Calculated properties

When the (10-1) surface of Bi(IO3)2Br (space group C2) (against: InP) is calculated with band alignment (HSE06, as a correction to r²SCAN+rVV10), the HSE06 conduction band offset relative to InP is 0.18 eV, the HSE06 valence band offset (hole barrier) from InP is 2.08 eV and the lower of the HSE06 electron and hole injection barriers from InP is 0.18 eV.

When ClRhTe (space group No. 59) is calculated with vdW-DF-cx, the mass per unit volume is 6.35 g/cm3, the signed distance to the hull of all other phases (positive above) is 30 meV per atom and the DOS(E<sub>F</sub>) is 0.21 per eV per atom.

We ran HSE06, with the vacuum from r²SCAN+rVV10 on the (001) surface of NaTe2O4Cl (space group P4/mmm) and found that its ionization potential from the HSE06 hybrid functional is 8.16 eV and its electron affinity χ calculated with HSE06 is 6.78 eV.

We ran VASP (PBEsol with hybrid band edges) on WSe2, doped with 10^20.6 cm⁻³ Nb, grown at 1100 °C with anion share 0.3 and 10^−3.5 bar of hydrogen, annealed at 425 °C and found that its log10 of the free hole concentration p in cm⁻³ is 20.60, its acceptor binding energy is 0.139 eV, its log10 of the solubility limit in cm⁻³ is 20.86 and its dopant supersaturation is -0.171 eV.

When Cs<sub>4</sub>F<sub>10</sub>O<sub>2</sub>Sn<sub>2</sub> (space group No. 12) is calculated with r²SCAN+rVV10, the theoretical VBM–CBM gap is 3.78 eV.

We ran PBE on the (111) surface of Ag<sub>2</sub>CdMg (space group No. 225) and found that its E<sub>surf</sub> is 0.93 J m⁻².

We ran r2SCAN on BaO<sub>6</sub>PtSe<sub>2</sub> (space group No. 12) and found that its average surface energy of the equilibrium crystal shape is 0.37 J m⁻², its Wulff area fraction of the main facet family is 60 % and its equilibrium crystal shape (ECS) flatness is 3.22.

We ran r2SCAN on the (110) surface of AgPdPt (space group No. 44) and found that its E<sub>surf</sub> is 1.36 J m⁻².